| crystal | symmetry | system | functional | result | measured |
|---|---|---|---|---|---|
| Lu₃SiSe₂ | P3̄m1 | - | DFT-r2SCAN | total magnetic moment per atom 0.0 μB/atom | - |
| potassium indium bismuth phosphide KInBi₃P | Pnma | - | DFT-HSE06 | theoretical smallest valence-to-conduction band separation at the same k-point 0.25 eV | - |
| magnesium tungsten beryllium carbide Mg₂WBe₃C₄ | P3̄m1 | - | DFT-HSE06 | theoretical band gap 1.4 eV | - |
| CsBa₂Dy₂Cd₂As₂O₄F | I4/mmm | temperature: 300 | Boltzmann equation in PET-OMat, on a structure that the potential relaxed and DFT didn't | average lattice thermal conductivity at room temperature from the Boltzmann transport equation with a machine-learned potential 2.54 W m-1 K-1; phonon thermal conductivity in the direction of highest conductivity at room temperature from Boltzmann transport calculations with an ML potential 3.23 W m-1 K-1; smallest principal value of the MLIP-based BTE lattice thermal conductivity tensor at room temperature 1.17 W m-1 K-1; ratio of maximum to minimum directional lattice thermal conductivity at room temperature from the Boltzmann transport equation with a machine learning interatomic potential 2.77; directionally averaged lattice thermal conductivity κL of the isotopically pure crystal at room temperature from the phonon BTE with an ML potential 2.55 W m-1 K-1; mean relative phonon linewidth at room temperature (BTE, machine-learning potential) 3.10 % | - |
| zirconium molybdenum germanide ZrMoGe | Cmce | - | DFT-r2SCAN | lowest principal value of ρe-ph at room temperature from the r2SCAN functional 55.05 μΩ cm; ratio of the largest to the smallest principal resistivity calculated with r2SCAN 1.07; r2SCAN electron-phonon resistivity at 77 K in the Ziman approximation 9.22 μΩ cm; r2SCAN phonon-limited TCR at room temperature 0.361 % per K; Drude mean free time of electrons at room temperature from the r2SCAN functional 6.3 fs; Drude plasma frequency calculated with r2SCAN 3.67 eV | - |
| rhenium silver boride Re₂AgB₃ | P3̄m1 | - | Meep, on r2SCAN+rVV10 | dense-line contrast of the mask 95.2 %; mask ΔBF between two pitches 5.7 nm | - |
| potassium strontium silicide K₃SrSi₈ | P6/mmm | - | r2SCAN, for the best-conducting or the mean polarisation | energy ħω_pl of the lowest plasma resonance (highest-conductivity or mean polarisation) 2.06 eV | - |
| Mg2Ti3O8 | C2/m | - | r2SCANh | static k value 51 | - |
| orthorhombic lanthanum titanium trioxide | - | - | r2SCAN+U with independent particles and r2SCAN+U's gap | polarization anisotropy of the absorption onset 0.26 eV; ion-clamped dielectric constant within the independent-particle approximation (IPA) 6.12; α at λ = 589 nm 4.41 per μm; maximum theoretical power conversion efficiency (PCE) of a solar absorber layer 30 nm thick 9.5 % | - |
| ScGeSbTe₄ | Pnma | temperature: 300 | Boltzmann equation in r2SCAN+rVV10 | average κL at room temperature (BTE, r2SCAN) 1.19 W m-1 K-1; lowest directional κL at room temperature (r2SCAN, phonon BTE) 0.70 W m-1 K-1; max/min LTC anisotropy at room temperature (DFT-r2SCAN + BTE) 2.97; ⟨Γ/ω⟩ (phonon BTE, r2SCAN, 300 K) 2.04 %; Wigner coherence term as a fraction of the total lattice thermal conductivity at room temperature (r2SCAN, Boltzmann transport) 11.53 % | - |
| nickel palladium arsenide Ni₃PdAs₄ | P3̄m1 | - | DFT-r2SCAN | cell volume per atom 15 A^3/atom | - |
| K₂NaMoO₃F₃ | R3 | - | DFT-HSE06 | theoretical band gap 5.3 eV | - |
| Sc₅Pt₂Au₃PbSn₂Bi₂ | Imm2 | - | AMSET without the carriers' screening of phonons (r2SCAN's bands fitted to HSE06's, with spin-orbit coupling) | hole mobility at room temperature (AMSET) 758 cm2/V·s; peak thermoelectric power factor (PF) for holes calculated with AMSET at room temperature 62.3 μW/(cm K²); AMSET-predicted Seebeck coefficient α at nh = 10¹⁹ cm⁻³ and T = 300 K 286 μV K⁻¹; ZT_max (p-type, T = 300 K, κph assumed) 1.05; hole mobility μh at room temperature along the second-highest-mobility axis (AMSET) 770 cm2/V·s; polar optical phonon scattering rate of holes in the pure crystal at room temperature 5.3 per ps | - |
| niobium tungsten oxide Nb₂WO₆ | P4₂/mnm | - | r2SCAN, for the best-conducting or the mean polarisation | energy ħω_pl of the lowest plasma resonance (highest-conductivity or mean polarisation) 3.41 eV | - |
| potassium beryllium antimonide KBeSb | P6₃/mmc | - | DFT-r2SCAN | total magnetic moment per atom 0.0 μB/atom | - |
| lithium palladium silicide Li₂PdSi | P4₂/mmc | (100) face | DFT-r2SCAN | surface energy per unit area 0.8 J/m² | - |
| lanthanum magnesium oxide La₃MgO | Pm3̄m | - | r2SCAN+rVV10 | cell volume per atom 27 A^3/atom | - |
| Cu3Au3Ta2Se8 | R3m | - | Boltzmann equation in r2SCAN | Wigner coherence term as a fraction of the total lattice thermal conductivity at room temperature (r2SCAN, Boltzmann transport) 13.78 %; max/min LTC anisotropy at room temperature (DFT-r2SCAN + BTE) 2.04; lowest directional κL at room temperature (r2SCAN, phonon BTE) 0.33 W m-1 K-1; ⟨Γ/ω⟩ (phonon BTE, r2SCAN, 300 K) 4.70 %; average κL at room temperature (BTE, r2SCAN) 0.55 W m-1 K-1 | - |
| Pt₂GeP₂S | Pca2₁ | - | Boltzmann equation in the hybrid HSE06 | κC/(κP + κC) at room temperature (phonon BTE, HSE06) 0.23 %; ratio of maximum to minimum directional lattice thermal conductivity at room temperature from the Boltzmann transport equation with HSE06 1.27; lattice thermal conductivity along the least conductive direction at room temperature (BTE, HSE06) 32.32 W m-1 K-1; mean frequency-normalised phonon linewidth at room temperature from HSE06 Boltzmann transport 0.17 %; average lattice thermal conductivity at room temperature (HSE06) 37.1 W m-1 K-1 | - |
| calcium ruthenium silicide Ca₄RuSi | P4/nmm | - | DFT-PBEsol | ΔEf -0.3 eV/atom | - |
| CsWReSiN₆ | I4₁/a | - | DFT-r2SCAN | mass density 5.13 g/cm^3; signed distance to the hull of all other phases (positive above) 94 meV atom⁻¹; cohesive energy (E_coh) 5.46 eV/atom | - |
| BaGe2O5 | Cmce | - | DFT-HSE06 | ΔEf -2.1 eV/atom | - |
| antiperovskite Sc₃AlN(210) | - | - | DFT-r2SCAN | surface energy per unit area 1.9 J/m² | - |
| strontium niobium selenide SrNb₂Se₄ | Pbcm | temperature: 300 | DFT-r2SCAN | largest principal value of the r2SCAN BTE lattice thermal conductivity tensor at room temperature 6.27 W m-1 K-1; lattice contribution to the thermal conductivity at room temperature (directional average, single isotope per element, r2SCAN + BTE) 4.84 W m-1 K-1; 4-phonon to total scattering rate ratio for heat-carrying modes (phonon BTE, r2SCAN, 300 K) 3.0 %; phonon MFP at 50% of cumulative κL at room temperature from the Boltzmann transport equation with r2SCAN 59.7 nm; phononic thermal conductivity κph parallel to the crystallographic a axis at room temperature from the BTE at the r2SCAN level 6.27 W m-1 K-1; κ_lat,b (300 K, BTE, r2SCAN) 2.27 W m-1 K-1 | - |
| As4S4 | I-42m | temperature: 600, bands: hse06, doping: 21 | r2SCAN's bands fitted to HSE06's (with spin-orbit coupling) | Eg used (HSE06+SOC, < 0 for band overlap) 2.17 eV | - |
| terbium nickel silicide TbNi₂Si₂ | I4/mmm | - | DFT-r2SCAN | mass density 7.45 g/cm^3; density of states at the Fermi level 0.601 per eV per atom | - |
| Si₃O₆Se | Cm | - | G0W0 with the Bethe-Salpeter equation (from r2SCAN) | theoretical Eg^opt (G0W0+BSE) 1.20 eV; lowest G₀W₀-BSE excitation energy at Q = 0 1.20 eV; binding energy Eb of the lowest singlet exciton (G₀W₀ bands) 2.98 eV | - |
| copper tantalum oxide Cu₂Ta₄O₁₁ | C2/c | - | r2SCAN+U | signed distance to the hull of all other phases (positive above) 24 meV atom⁻¹ | - |
| Tm₂BeB₃C₂ | Amm2 | - | DFT-r2SCAN | ΔEf -0.5 eV/atom | - |
| titanium nickel germanide TiNiGe | Pnma | - | DFT-r2SCAN | total magnetic moment per atom 0.0 μB/atom | - |
| HfO2 | Pa-3 | - | DFT-r2SCAN | bulk modulus 256 GPa | HfO2 (PbCl2 type, Pnma): bulk modulus = 340 GPa |
| sodium lutetium oxide NaLuO₂ | R3̄m | - | DFT-r2SCAN | mass density 7.31 g/cm^3; signed distance to the hull of all other phases (positive above) -141 meV atom⁻¹; cohesive energy (E_coh) 5.83 eV/atom | - |